DFT results

(CH3)3CNH2 adsorbed on Pt(111) / r2SCAN+rVV10//rev-vdW-DF2 (remark: the same calculation in rev-vdW-DF2 missed its lab check on binding energies) / adsorption free energy in the harmonic approximation at 200 °C and 10 Pa -0.50 eV / adsorption free energy in the harmonic approximation at 300 °C and 10 Pa -0.23 eV / adsorption free energy in the harmonic approximation at 400 °C and 10 Pa 0.03 eV
Ru(dmbd)(CO)3 adsorbed on Al/Ru-terminated RuAl(110), dmbd: 2,3-dimethylbutadiene / rev-vdW-DF2 (remark: this method missed its lab check on binding energies; some starts fell apart, so it may be short-lived) / adsorption free energy in the harmonic approximation at 200 °C and 10 Pa -1.50 eV / adsorption free energy in the harmonic approximation at 300 °C and 10 Pa -1.16 eV / adsorption free energy in the harmonic approximation at 400 °C and 10 Pa -0.83 eV
Al(C2H5)Cl2 adsorbed on Al-terminated Ni2Al3(10-11) / r2SCAN+rVV10//rev-vdW-DF2 (remark: the same calculation in rev-vdW-DF2 missed its lab check on binding energies) / adsorption free energy in the harmonic approximation at 200 °C and 10 Pa -1.16 eV / adsorption free energy in the harmonic approximation at 300 °C and 10 Pa -0.89 eV / adsorption free energy in the harmonic approximation at 400 °C and 10 Pa -0.62 eV